According to MACE-MPA-0 (machine-learned potential), Si substituting for In in Ge2BiInTe5 (P3m1) (1 in 4) (remark: doubtful: it includes the strain energy of another functional's geometry) has a substitution energy of 0.95 eV.
At the SG4 level, HfIrGe (Pnma) shows a density of states within about 0.4 eV of the Fermi level of 0.527 states/eV per atom.
At the DFT (r2SCAN) level, MnRh3Ga2 (P-3m1) shows a density of states within about 0.2 eV of the Fermi level of 0.222 states/eV per atom, a spin polarisation near the Fermi level of 13.43 % and a largest spin moment on one atom of 3.912 μB.
According to MS1, MgCrFe2B4 (Pmmm) has a density of states within about 0.4 eV of the Fermi level of 0.290 states/eV per atom, a spin polarisation near the Fermi level of -10.35 % and a largest spin moment on one atom of 1.558 μB.
At the TM level, CaIrNiP2 (I-4m2) (remark: doubtful: it includes the strain energy of another functional's geometry) shows a formation energy of -0.78 eV/atom.
At the hybrid DFT (HSE06) level, Cd2Zn4STe2Se3 (Cm) shows a mean distance from Te to its 4 nearest neighbours of 2.665 Å and a mean distance from Se to its 4 nearest neighbours of 2.545 Å.
At the DFT (PBEsol) level, a (010)-oriented surface of CaH2F4 (Fddd) (12.6 Å film) shows a surface energy of 0.39 J/m2.
At the TM level, a (010)-oriented surface of ReFeP (Pnma) (5.6 Å film) (remark: doubtful: it includes the strain energy of another functional's geometry) shows a surface energy of 3.33 J/m2.
At the DFT (r2SCAN) level, a neutral Ru vacancy in La2RuSi (R3m) (28-atom cell, from the pure elements) shows a formation energy of 1.74 eV.
At the DFT (r2SCAN) level, Na substituting for Ir in NbIr (P4/mmm) (1 in 16) shows a substitution energy of 3.38 eV.
At the DFT (LDA) level, TaNbN2 (Imm2) shows a calculated smallest direct gap of 0.621 eV.
At the hybrid DFT (HSE06) level, Sr2In3Bi2 (C2/m) shows a density of states within about 0.2 eV of the Fermi level of 0.384 states/eV per atom.
According to HSE06+D3(BJ), SbTe (P-3m1) has a calculated gap between filled and empty levels of 0.034 eV.
At the hybrid DFT (HSE06) level, a (010)-oriented surface of ScTaCo2Bi2 (Pmn2_1) (8.6 Å film) shows a surface energy of 1.85 J/m2.
At the HSE06+D3(BJ) level, Hf2ZrS3Se3 (P31m) shows a calculated widest gap near the Fermi level of 1.388 eV and a calculated gap between filled and empty levels of 1.388 eV.
At the hybrid DFT (HSE06) level, a scandium-on-tantalum substitution (Sc(Ta)) (14-fold site) in Zr2Ta3Ge4 (P2_1/c) (1 in 12) shows a density of states within about 0.4 eV of the Fermi level of 0.245 states/eV per atom.
At the HISS level, Ga substituting for Se in AuCuSeS3 (P21/m) (12.5% Ga) shows a calculated widest gap near the Fermi level of 0.552 eV, a calculated gap between filled and empty levels of 0.552 eV and a largest spin moment on one atom of 0.160 μB.
According to BEEF-vdW, a neutral silicon-site vacancy (V(Si)) (site 2 of 3) in La2Pt3GaSi4 (P-4m2) (30-atom cell) has a density of states within about 0.4 eV of the Fermi level of 0.404 states/eV per atom.
According to hybrid DFT (HSE06), KNaMg2Bi2 (P4mm) has a calculated band gap of 0.75 eV.
At the DFT (LDA) level, a nitrogen-on-carbon substitution (N(C)) (next to 4 Si) in Ge3Si11C2 (P1) (1 in 4) (remark: doubtful: it includes the strain energy of another functional's geometry) shows a substitution energy of -1.70 eV.
According to DFT (r2SCAN), La2IrRh3Ga4 (C222) has a lattice constant a of 6.094 Å, a lattice constant b of 6.098 Å and a lattice constant c of 10.12 Å.
At the DFT (r2SCAN) level, a silver-on-nickel substitution (Ag(Ni)) (6-fold site) in CaNi5In (C2/m) (1 in 30) shows a lattice constant a of 8.398 Å, a lattice constant b of 4.852 Å, a lattice constant c of 10.24 Å, a mean distance from the doped site to its 6 nearest neighbours of 2.542 Å and a change in volume per atom of 1.310 %.
According to DFT (r2SCAN), a zinc-on-platinum substitution (Zn(Pt)) in La2Pt2Pd4B (I4/mmm) (1 in 8) has a density of states within about 0.4 eV of the Fermi level of 0.335 states/eV per atom.
At the SevenNet-l3i5 (machine-learned potential) level, Ta4GaGeC2 (P-6m2) shows an elastic constant C44 of 91.15 GPa, a Poisson's ratio (Hill average) of 0.320, a longitudinal speed of sound in a polycrystal of 4.741 km/s, a transverse speed of sound in a polycrystal of 2.439 km/s and an elastic Debye temperature of 334.0 K.
At the r2SCAN+rVV10 level, a (110)-oriented surface of NbPdSi (Pnma) (8.1 Å film) shows a calculated band gap of 0.00 eV.
According to PET-OMat-S (machine-learned potential), a neutral silver-on-copper antisite defect (Ag(Cu)) in AgCu4Zn8 (C2/m) (26-atom cell, from the pure elements) has a formation energy of 0.50 eV.
According to DFT (PBEsol), Zr2NbPd (P4/mmm) has a volume of 18.7 Å³/atom.
According to hybrid DFT (HSE06), a sheet of CeH2P2O6 has an ionization potential of 7.81 eV.
According to SevenNet-l3i5 (machine-learned potential), neutral interstitial lithium (Li(i)) in Li6PO5Br (F-43m) (52-atom cell, from the pure elements) has a formation energy of 0.81 eV.
According to DFT (r2SCAN), a neutral Pb interstitial in PtPbAsO6 (P312) (27-atom cell, from the pure elements) has a formation energy of 0.82 eV.
According to DFT (r2SCAN), Zr3IrGa5 (P-62m) has a formation energy of -0.75 eV/atom.
According to SG4, a (100)-oriented surface of Pd7In (I4/mmm) (3.9 Å film) has a density of states within about 0.2 eV of the Fermi level of 1.655 states/eV per atom.